{"formula": "Mo1 O8 Pb1 Sr1 W1", "sg": "I-4", "xc": "GGA-PBEsol", "frequency of the lowest Γ-point optical mode (negative values denote imaginary frequencies) [cm⁻¹]": 64.77, "average electronic part of the relative permittivity": 4.447, "n_∞ (orientational average)": 2.109, "linear birefringence (e-ray index minus o-ray index)": -0.056}
{"formula": "Al1 Ge1 O3", "sg": "P-31m", "xc": "GGA-PBEsol", "frequency of the lowest Γ-point optical mode (negative values denote imaginary frequencies) [cm⁻¹]": 193.8, "average electronic part of the relative permittivity": 3.559, "direction-averaged lattice contribution to the thermal conductivity at 300 K [W m⁻¹ K⁻¹]": 39.40, "κ_L perpendicular to c at 300 K [W m⁻¹ K⁻¹]": 45.02, "c-axis component of the lattice thermal conductivity tensor at 300 K [W m⁻¹ K⁻¹]": 28.15, "mean phonon thermal conductivity κ_ph at 300 K, excluding phonon-isotope scattering [W m⁻¹ K⁻¹]": 40.80}